crystal  system  method  remark  W 4f7/2 binding energy (referenced to the Fermi level, calibrated to one measured line) [eV]  W 4f7/2 chemical shift referenced to the substrate's own W 4f7/2 line [eV]
clean (110) surface of tungsten  surface W atom (bonded to 10 W, and to O and C of the adsorbate; 0.2 Å above the adsorbate-free surface's top heavy atom) beside intact adsorbed CO2, surface coverage 0.88 nm⁻²  RPBE ΔSCF on r²SCAN+rVV10 geometries  its lab check passed, but had no case like this; at best metastable, as a reacted form is lower  31.57  0.18